Computed values

We ran GGA-PBE on Ru2Si (space group P63/mmc, #194) (3 GPa) and found that its a-axis length is 4.173 Å, its cell parameter along the c axis is 5.288 Å, its calculated density is 9.588 g cm⁻³, its mean distance to the closest neighbouring atom is 2.488 Å and its d_avg (Ru site to first-shell neighbours) is 2.676 Å. Measurements on Ru2Si (orthorhombic, Pnma) at ambient pressure find a density of 9.75 g/cm³. When dyscrasite (Ag3Sb) (space group Pmm2, #25) (under uniaxial strain of -1% in the [001] direction) is calculated with r2SCAN+rVV10, the average DOS within approximately ±0.2 eV of the Fermi level is 0.271 states/eV per atom, the mean magnitude of the group velocity on the Fermi surface is 9.649 10⁵ m/s, the energy difference ΔE with respect to the unstrained lattice is 0.292 meV/atom and the stress along the uniaxial loading direction (positive for tension) is -0.442 GPa. When TaTiGeSi3 (space group C222, #21) ((010) in-plane biaxial strain of -4.5%) is calculated with r²SCAN, the average volume per atom is 13.7 Å3/atom. When BaTiO3 (space group Amm2) (-2.4% biaxial strain in the (001) plane) is calculated with GGA-PBEsol, the (001) out-of-plane strain is 1.426 %. When a sheet of AlI3 (+1% in-plane biaxial strain) is calculated with r2SCAN+D3(BJ), the calculated min. direct gap is 2.967 eV. When Pd2BaPAs (space group P4/mmm, #123) ((001) in-plane biaxial strain of +3%) is calculated with MACE-MPA-0 (machine-learned potential), the average volume per atom is 22.3 Å3/atom. When Heusler Co2MnSb (space group Fm-3m, #225) is calculated with GGA-PBE, the average volume per atom is 13.6 Å3/atom. When wurtzite GaSb is calculated with GGA-PBEsol, the average volume per atom is 28.6 Å3/atom.